kyanite (Al2SiO5) (P-1), Pb substituting for Al (site 3 of 4), 1 in 8
functional: LDA
remark: doubtful: it includes the strain energy of another functional's geometry
substitution energy: 8.2 eV

PtPdNi2Si4 (Pm), Co substituting for Pt, 1 in 4
functional: r²SCAN
remark: doubtful: it includes the strain energy of another functional's geometry
substitution energy: 0.4 eV

ScAlAs2 (R-3m), Ge substituting for Al, 1 in 7
functional: PBE
substitution energy: 0.9 eV

cubic TaCo$_{2}$ (Fd$\bar{3}$m), Fe-for-Co substitution (Fe$_{Co}$), 1 out of 16
functional: PBEsol
substitution energy: 0.0 eV

tetragonal KNb$_{4}$O$_{5}$F (P4/mmm), C-for-O substitution (C$_{O}$) (4-fold site), 1 out of 15
functional: MACE-MPA-0 (machine-learned potential)
substitution energy: 4.4 eV

orthorhombic KY$_{2}$CuS$_{4}$ (Cmcm), Pb-for-Cu substitution (Pb$_{Cu}$), 1 out of 4
functional: r²SCAN
remark: doubtful
substitution energy: 3.4 eV

trigonal Hg$_{2}$Zn$_{2}$S$_{3}$Se (P3m1), In-for-Zn substitution (In$_{Zn}$) (site 1 of 4), 1 out of 12
functional: PET-OMat-S+D3(BJ) (machine-learned potential)
substitution energy: 0.4 eV

NaCl-type silver chloride, Cd-for-Ag substitution (Cd$_{Ag}$), 1 out of 16
functional: revTPSS
remark: doubtful: it includes the strain energy of another functional's geometry
substitution energy: -0.1 eV

zinc-blende cadmium telluride (F$\bar{4}$3m), P-for-Te substitution (P$_{Te}$), 1 out of 16
functional: PBE
substitution energy: 1.5 eV

trigonal Ga$_{2}$AlAs$_{3}$ (P3m1), Se-for-As substitution (Se$_{As}$) (next to 3 Al and 1 Ga), 1 out of 12
functional: PBE+D3(BJ)
remark: doubtful: it includes the strain energy of another functional's geometry
substitution energy: 0.3 eV

alpha-tantalum hemicarbide (P$\bar{3}$m1), N-for-C substitution (N$_{C}$), 1 out of 9
functional: r²SCAN
substitution energy: -0.9 eV

orthorhombic magnesium silicon nitride (Pna2$_{1}$), O-for-N substitution (O$_{N}$) (site 1 of 2), 1 out of 16
functional: MACE-MPA-0 (machine-learned potential)
substitution energy: -2.1 eV

trigonal K$_{3}$B$_{2}$Nb$_{3}$O$_{12}$ (P31m), Ba-for-K substitution (Ba$_{K}$), 1 out of 6
functional: PET-MAD-S 1.6 (machine-learned potential)
substitution energy: -2.4 eV

In2GaP3 (I-4m2), Cd substituting for Ga, under -1% of biaxial strain in the (001) plane (on the ordered crystal's own axes), 1 in 5
functional: PBEsol
substitution energy: 1.3 eV

orthorhombic MoSi$_{2}$ (molybdenum disilicide) (Fmmm), vanadium-for-Mo substitution, biaxial ε$_{∥}$ = +0.75% on (110), doping level 1/9
functional: LDA
remark: doubtful: it includes the strain energy of another functional's geometry
substitution energy: 0.3 eV

orthorhombic TiNiSi$_{2}$ (Pmmm), Hf-for-Ti substitution (Hf$_{Ti}$), 1 out of 8
functional: PET-OMAD-S (machine-learned potential)
substitution energy: 0.4 eV

orthorhombic Sc$_{2}$AlN$_{3}$ (Immm), Ti-for-Sc substitution (Ti$_{Sc}$), 1 out of 10
functional: PBE
substitution energy: 0.3 eV

monoclinic Sc$_{5}$AlN$_{6}$ (P2/m), O-for-N substitution (O$_{N}$) (site 3 of 4), 1 out of 12
functional: MACE-MPA-0 (machine-learned potential)
substitution energy: -3.3 eV

Si5C2Ge3 (Cm), Sn substituting for Ge (site 2 of 3), 1 in 9
functional: PBEsol
substitution energy: 1.2 eV

cubic zirconium pyrophosphate (Pa$\bar{3}$), Cl-for-O substitution (Cl$_{O}$) (next to 2 P), 1 out of 28
functional: PBE
remark: doubtful
substitution energy: 5.4 eV

In2Ga3AlAs6 (P3m1), Mg substituting for Al, 1 in 4
functional: MACE-MPA-0 (machine-learned potential)
substitution energy: 0.2 eV

monoclinic ScAlN$_{2}$ (Cm), Cd-for-Al substitution (Cd$_{Al}$), +1.5% (10$\bar{1}$0) biaxial strain ({211} of the parent cubic lattice), 1 out of 9 replaced
functional: PBEsol
substitution energy: 4.5 eV

Sn2SiGe3 (P3m1), Sb substituting for Sn (next to 4 Sn), 1 in 12
functional: PBE
remark: doubtful
substitution energy: 0.1 eV

orthorhombic Fe$_{2}$Ni (Immm), Zn-for-Ni substitution (Zn$_{Ni}$), 1 out of 9
functional: PBEsol
substitution energy: 0.1 eV